With PBEsol on r2SCAN+rVV10 geometries, we obtain for a shorted capacitor of polar (Pca21) ZrO2 (001) between RhAl(110) electrodes (8 cation planes thick, CsCl-type RhAl strained to fit the film, abrupt single-domain model, polarization counted from cubic fluorite) (remark: the same calculation in HSE06 missed its lab check) an electron SBH at the interface on the tail side of the polarization vector of 1.40 eV, an n-type Schottky barrier with polarisation pointing towards the interface of 1.60 eV, an E_F − E_V at the interface that the polarisation points away from of 2.44 eV and a hole SBH at the interface on the head side of the polarization vector of 2.24 eV.